DFT results

formula, system, method, remark, result
2H-MoS2 (P63/mmc) with Zr on 12.5% of the Mo sites (2.3×10²¹ cm⁻³), "bulk layered crystal, periodic array of neutral dopants, at the undoped r2SCAN+rVV10 lattice, no spin-orbit coupling", r2SCAN on r2SCAN+rVV10 geometries, not checked against measurements, "ΔE_VBM (doped minus undoped, host cores aligned) 0.322 eV; Bloch spectral weight of the VB edge 82 %; Zr contribution to the valence band maximum 7.1 %; conduction-band shift ΔEc relative to the undoped crystal, aligned at the host cores 0.116 eV; retained spectral weight at the conduction band minimum (CBM) 86 %; Zr contribution to the conduction band minimum 0.9 %"
InSb (F-43m) with Cd on 1.56% of the In sites (2.3×10²⁰ cm⁻³), "periodic array of neutral dopants, at the undoped r2SCAN+rVV10 lattice, no spin-orbit coupling", LAK on r2SCAN geometries, not checked against measurements, "ΔE_VBM (doped minus undoped, host cores aligned) 0.040 eV; Bloch spectral weight of the VB edge 98 %; Cd contribution to the valence band maximum 0.9 %; conduction-band shift ΔEc relative to the undoped crystal, aligned at the host cores 0.030 eV; retained spectral weight at the conduction band minimum (CBM) 99 %; Cd contribution to the conduction band minimum 0.4 %"